r2SCAN run on zinc-blende GaP (F-43m) finished: highest bulk phonon frequency in the 216-atom supercell without LO–TO splitting = 398 cm-1
r2SCAN run on CuAu-I ordered InGaAs2 (P-4m2), In and Ga in alternate (001) planes (the real alloy is mostly random) finished: highest bulk phonon frequency in the 216-atom supercell without LO–TO splitting = 267 cm-1
r2SCAN run on hexagonal lanthanum oxide finished: highest bulk phonon frequency in the 120-atom supercell without LO–TO splitting = 552 cm-1
r2SCAN run on zinc-blende cadmium telluride finished: highest bulk phonon frequency in the 216-atom supercell without LO–TO splitting = 158 cm-1
r2SCAN run on wurtzite aluminum nitride (P63mc, No. 186) finished: highest bulk phonon frequency in the 160-atom supercell without LO–TO splitting = 898 cm-1
r2SCAN run on bixbyite indium oxide finished: highest bulk phonon frequency in the 160-atom supercell without LO–TO splitting = 628 cm-1
r2SCAN run on α-SnO (P4/nmm) finished: highest bulk phonon frequency in the 120-atom supercell without LO–TO splitting = 535 cm-1
r2SCAN run on rutile germanium dioxide finished: highest bulk phonon frequency in the 144-atom supercell without LO–TO splitting = 864 cm-1